First-principles data

Formula	Symmetry	Case	Theory	Remark	Result
wurtzite AlN with Ca on 25% of the cation sites and Si on 25% of the cation sites	-	stress-free, one quasi-random Al24Ca12Si12N48 cell, uniform polarization reversal through the layered hexagonal structure	HSE06 on r²SCAN+rVV10 geometries	-	theoretical band gap (at the transition state) 3.06 eV
gaseous Ti2(C6H15NSi)2(NMe2)4 in the saturated vapor over solid Ti2(C6H15NSi)2(NMe2)4 (C6H15NSi has SMILES CC(C)(C)[Si](C)(C)[N-2])	-	molecular crystal, space group P21/c, 2 formula units per primitive cell	r²SCAN-D4//rev-vdW-DF2	the same calculation in rev-vdW-DF2 missed its lab check on differences between like compounds; melting and decomposition are ignored; this method overstates metal-organics' vapor pressures, on average over tenfold	mole fraction (at the temperature where the vapor pressure is 1 Torr) 1
SeZn	F-43m, #216	substitutional I on the Se site at the (111) intrinsic stacking fault, charge +1	HSE06 on r²SCAN geometries	not checked against measurements	segregation energy (on the site nearest the fault plane, negative if bound, from the side of the polar fault on which the guest's energy is lower) -0.006 eV; segregation energy (on the lowest site near the fault, negative if bound, from the side of the polar fault on which the guest's energy is lower) -0.012 eV
gaseous Si(NH2)4	-	name: tetraaminosilane	ωB97M-V//ωB97X-D3(BJ)	not checked against measurements	vertical ionization energy 9.16 eV; adiabatic ionization energy 8.48 eV
amorphous Ta2O5 with 4.7 OH per nm²	-	reaction O-H* + Ru(EtCp)2 → O-Ru(EtCp)* + EtCpH (Ru(EtCp)2 = bis(ethylcyclopentadienyl)ruthenium) at a full inhibitor layer of butylphosphonic acid (bound by BuPO3H2 + OH* → PC4H10O3* + H2O; 4.7 per nm²), less one molecule per cell,, 1.27 nm² cell, gas at 10 Pa	transition-state theory on ωB97M-V//r²SCAN+rVV10	not checked against measurements; from a constrained structure, not a true saddle; one patch of a glass that a learned potential made; the reference layer relaxed to a lower form; the separated products may be too high; the slab has a lower form; with estimated vibrations	log10 of the net rate per site in s⁻¹, ignoring competing reactions (150 °C) -27.9; log10 of the net rate per site in s⁻¹, ignoring competing reactions (250 °C) -23.1; log10 of the net rate per site in s⁻¹, ignoring competing reactions (350 °C) -19.7
amorphous Si3N4 with 4.3 NH2 and 4.3 NH per nm²	-	reaction Mo(CO)6 → Mo(CO)5* + CO at a full inhibitor layer of butanoic acid (bound by nPrCOOH + NH2* → C4H7O2* + NH3; 4.3 per nm²), 1.16 nm² cell, gas at 10 Pa	transition-state theory on r²SCAN+rVV10	not checked against measurements; its edge-sharing tetrahedra may be unusually reactive; one patch of a glass that a learned potential made; the slab has a lower form; with estimated vibrations	log10 of the net rate per site in s⁻¹, ignoring competing reactions (150 °C) -23.8; log10 of the net rate per site in s⁻¹, ignoring competing reactions (250 °C) -19.3; log10 of the net rate per site in s⁻¹, ignoring competing reactions (350 °C) -16.2
a-SiO2 with a surface OH coverage of 4.1 per nm²	-	reaction O-H* + Ru(cymene)(chd) → O-Ru(chd)(cymene·H)* (Ru(cymene)(chd) = (1,3-cyclohexadiene)(p-cymene)ruthenium) at a full inhibitor layer of bis(dimethylamino)dimethylsilane (bound by SiMe2(NMe2)2 + H* → SiC4H12N* + C2H7N; 2.1 per nm²), 1.45 nm² cell, gas at 10 Pa	transition-state theory on ωB97M-V//r²SCAN+rVV10	not checked against measurements; from a constrained structure, not a true saddle; one patch of a glass that a learned potential made; the slab has a lower form; with estimated vibrations	log10 of the rate constant of the reaction from the adsorbed state in s⁻¹ (250 °C) -9.1
β-Ga2O3 (C2/m) with Ti on 4.17% of the Ga sites (1.6×10²¹ cm⁻³)	-	periodic array of neutral dopants, site beside 6 O, at the undoped r2SCAN lattice, site symmetry m, no spin-orbit coupling	LAK on r²SCAN geometries	not checked against measurements; dopant states pin the Fermi level, so the carrier count is an estimate	dopant scattering potential for electrons (rms matrix element times cell volume, between states 0.67 Å⁻¹ apart and 1.21 eV from the band edge) 42 eV Å³